* an N dangling bond (backed by three Ga) with S in place of the N near the interface of SiO2 on the polar faces of GaN, 1.1 Å into the GaN from interface 2, the N face, (000-1), of GaN against SiO2: TASK (remark: one site in one model; shallow levels aren't counted; the defect moves or rebonds away from this site) stable charge with the Fermi level at the VBM of GaN 2 e, stable charge with the Fermi level at the CBM of GaN 0.00 e
* N dangling bond backed by three Ga, with the N replaced by Se, near the Si3N4/polar GaN interfaces, d = 1.0 Å into GaN, interface 2: N-polar GaN(000-1)/Si3N4: TASK (remark: one site in one model; shallow levels aren't counted) stable charge with the Fermi level at the VBM of GaN 2 e, stable charge with the Fermi level at the CBM of GaN 0.00 e